crystal; symmetry; system; method; remark; result
MgZn₃S₄; I-42m; S self-interstitial; r2SCAN with HSE06 band edges; -; "transition level above valence band (+2/+1) 0.27 eV; transition level below conduction band (+2/+1) 3.35 eV; transition level above valence band (+1/0) 0.55 eV; transition level below conduction band (+1/0) 3.07 eV; transition level above valence band (0/-2) 3.36 eV; transition level below conduction band (0/-2) 0.25 eV"
AgAlGe₂O₆; C2/c; O self-interstitial, in equilibrium with the host's decomposition products; r2SCAN with HSE06 band edges; further charges may be stable; formation energy with Fermi level in mid gap 1.48 eV
Be₂TeS; I-42d; N on the Te site; r2SCAN with HSE06 band edges; -; "transition level above valence band (0/-1) 0.13 eV; transition level below conduction band (0/-1) 2.86 eV"
Ag4P2S7; C2/c; Li on Ag's site, site 8f at 0.24 0.21 0.66; r2SCAN with HSE06 band edges; -; "zero phonon line (hole capture at charge -2) 1.89 eV; relaxation energy (hole capture at charge -2) 0.59 eV; mean phonon energy (hole capture at charge -2) 23 meV; classical barrier to nonradiative capture (hole capture at charge -2) 0.71 eV; emission peak if radiative (hole capture at charge -2) 1.29 eV; emission width at 300 K (hole capture at charge -2) 0.43 eV"